Calculated properties

Calculations on orthorhombic In2W3O12 (#60) with DFT-r2SCAN yield an ε(0) of 6.

Calculations on monoclinic Cu2Nb8O21 (#12) with r²SCAN with spin–orbit coupling (remark: The undoped crystal's own electrons and holes change the coefficient by 10 μV/K or more up to 10¹⁸ per cm³ at 600 K and up to 10¹⁹ at 900 K, and the second set's often at heavier doping and lower temperature too. Those values, of which some even have their sign reversed, hang on the gap, and on giving electrons and holes the same relaxation time. r2SCAN usually makes a gap too narrow. HSE06 gives these bands a gap of 2.09 eV; The holes are so heavy that they may hop rather than move in bands, which the calculation assumes) yield a σ/τ (undoped, best-conducting axis, 600 K) of 0.00096 ×10¹⁸ per Ω m s, a σ/τ (undoped, best-conducting axis, 900 K) of 0.029 ×10¹⁸ per Ω m s, an undoped electrical conductivity over relaxation time along the second principal axis at 600 K of 0.00057 ×10¹⁸ per Ω m s, an undoped electrical conductivity over relaxation time along the second principal axis at 900 K of 0.019 ×10¹⁸ per Ω m s, a σ3/τ (undoped, 600 K) of 0.00056 ×10¹⁸ per Ω m s and a σ3/τ (undoped, 900 K) of 0.018 ×10¹⁸ per Ω m s.

Calculations on Ag3SiF7 (Cm) with DFT-r2SCAN yield a convex hull distance ΔE_hull of 26 meV per atom, a cohesive energy (E_coh) of 3.97 eV per atom and a crystal density of 5.65 g cm⁻³.

Calculations on trigonal C6H15BrN3NaO3 (#159) with r²SCAN+rVV10 yield a phonon cut-off frequency ν_max of 3524 cm⁻¹, a highest zone-centre LO frequency of 3524 cm⁻¹, a ⟨ωph⟩ of 1208 cm⁻¹, a Debye temperature ΘD based on the mean phonon frequency ⟨ω⟩ of 2317 K, a largest gap in the phonon spectrum of 1372 cm⁻¹ and a zero-point vibrational energy (ZPVE) of 224.6 meV per atom.

With HSE06 with spin–orbit coupling, we obtain for conduction electrons in tetragonal AgIn5Se8 (#111) a thermoelectric power (TEP) at 300 K with doping of 1e+18 per cubic centimetre of -249 μV K⁻¹, a thermoelectric power (TEP) at 300 K with doping of 1e+19 per cubic centimetre of -92 μV K⁻¹ and a thermoelectric power (TEP) at 300 K with doping of 1e+20 per cubic centimetre of -25 μV K⁻¹.

With DFT-r2SCAN, we obtain for orthorhombic LaPdAg2 (#63) a superconducting Tc for a Coulomb pseudopotential of 0.10 of 0.00 K and a superconducting Tc for a Coulomb pseudopotential of 0.16 of 0.00 K.

Calculations on trigonal BaTiRuO6 (#149) with DFT-r2SCAN (remark: has imaginary modes; without LO-TO splitting) yield a top zone-centre optical mode of 716 cm⁻¹.

Calculations on DyTiO3Cl (C2/m) (at 600 K) with DFT-r2SCAN yield a κ_lat (a axis) of 2.2 W/(m·K), a lattice thermal conductivity along [010] of 3.1 W/(m·K) and a c-axis lattice thermal conductivity of 1.4 W/(m·K).

Calculations on monoclinic Ag2HgSiSe2S2 (#5) with r²SCAN with spin–orbit coupling (remark: The undoped crystal's own electrons and holes change the coefficient by 10 μV/K or more up to 10¹⁸ per cm³ at 600 K and up to 10¹⁹ at 900 K, and the second set's often at heavier doping and lower temperature too. Those values, of which some even have their sign reversed, hang on the gap, and on giving electrons and holes the same relaxation time. r2SCAN usually makes a gap too narrow. HSE06 gives these bands a gap of 1.25 eV) yield an undoped Seebeck coefficient at 600 K in the density-of-states scattering model of -519 μV K⁻¹ and an undoped Seebeck coefficient at 900 K in the density-of-states scattering model of -339 μV K⁻¹.

Calculations on cubic Li2AgAl (#216) with DFT-r2SCAN yield a resistivity ρ at 300 K of 7 micro-ohm cm.

With DFT-r2SCAN, we obtain for ZnGaAlSe4 (I-4) (at 300 K) a lattice thermal conductivity κL of an individual 100 nm crystallite along the a axis of 5.0 W/(m·K), a κL ∥ b (within one 100 nm grain) of 5.0 W/(m·K) and a grain-interior phonon thermal conductivity parallel to c at 100 nm grain size of 3.7 W/(m·K).

Calculations on monoclinic NaYP2O7 (#4) with DFT-r2SCAN yield a convex hull distance ΔE_hull of 21 meV per atom, a cohesive energy (E_coh) of 5.77 eV per atom and a crystal density of 3.10 g cm⁻³.

With DFT-r2SCAN, we obtain for LiGaSe2 (Pna21) a Li RMS displacement per axis at 298 K of 0.152 angstrom, a Ga RMS displacement per axis at 298 K of 0.109 angstrom and a Se RMS displacement per axis at 298 K of 0.114 angstrom.

Calculations on holes in orthorhombic BaLaAgTe2S (#63) with HSE06 with spin–orbit coupling yield a thermoelectric power (TEP) at 900 K with doping of 1e+18 per cubic centimetre of 647 μV K⁻¹, a thermoelectric power (TEP) at 900 K with doping of 1e+19 per cubic centimetre of 449 μV K⁻¹, a thermoelectric power (TEP) at 900 K with doping of 1e+20 per cubic centimetre of 256 μV K⁻¹ and a thermoelectric power (TEP) at 900 K with doping of 1e+21 per cubic centimetre of 101 μV K⁻¹.

With DFT-r2SCAN, we obtain for titanite-type CaAlSiO4F a Ca RMS displacement per axis at 0 K of 0.050 angstrom, an Al RMS displacement per axis at 0 K of 0.042 angstrom, a Si RMS displacement per axis at 0 K of 0.039 angstrom, an O RMS displacement per axis at 0 K of 0.053 angstrom and a F RMS displacement per axis at 0 K of 0.054 angstrom.

Calculations on monoclinic Ca3Mn2Si4O14 (#15) with r²SCAN+U yield a convex hull distance ΔE_hull of 7 meV per atom and a crystal density of 3.46 g cm⁻³.